Compound & Space group & Case & Method & Remark & Net magnetic moment [μB/atom] \\
\hline
FeAsO4 & Pmn21 & (100) surface, 5.8 Å film & PBEsol+U & not the ground state & 0.83 \\
Rb₂OsCl₄Br₂ & No. 139 & - & mTASK & - & 0.22 \\